Calculated properties

- m-HfO₂ (111) slab in vacuum (P21/c, 6 cation layers), bare, doped with 1 Ti for Hf per 49 Å² cell, dopants in the outermost cation layer: r2SCAN+rVV10 (remark: not checked against measurements) solution energy relative to rutile TiO₂ and monoclinic HfO₂ -0.012 eV per Ti, ΔE_vac(doped) − ΔE_vac(undoped) with ΔE_vac taken as dopant-side face minus far face 0.25 eV